DFT results

Calculations on the reaction O-SbCl2* + H2S → O-SbCl(SH)* + HCl (co-reactant's ligand exchange; following O-H* + SbCl3 → O-SbCl2* + HCl; the grafted Sb is bonded to one O of the surface) on α-cristobalite SiO2(101) with 4.9 single silanols per nm² (1.63 nm² cell) with HSE06-D3(BJ)//r2SCAN+rVV10 (remark: r2SCAN+rVV10 missed its lab check on barriers; a higher saddle may lie on the way) yield an activation energy from the adsorbed state of 0.69 eV, a transition-state energy relative to the separated reactants of 0.20 eV, a ΔE‡_rev (adsorbed products) of 0.22 eV and a ΔE‡_overall, largest rise from any state to a subsequent one, desorption step included of 0.77 eV.